DFT (LDA) gives ordered InSe0.75S0.25 (P-6m2, #187) an atomic volume of 27.4 Å3/atom. DFT (LDA) gives IrLiCs2C6N6 (Fm-3m, #225) ((001) in-plane biaxial strain of +2.4%) an effective mass of electrons of 1.54 mₑ. MACE-MPA-0 (machine-learned potential) gives Zn2NaBaGe2 (P-6m2, #187) (remark: doubtful: it relaxed to a cell whose proportions differ from the given one's by over 8%) a formation energy of -0.27 eV/atom. rev-vdW-DF2+U gives Ti2Sr2Sb2OF2 (I4/mmm, #139) ((001) in-plane biaxial strain of +0.5%) a N(E) within ~0.2 eV of EF of 0.383 states/eV per atom.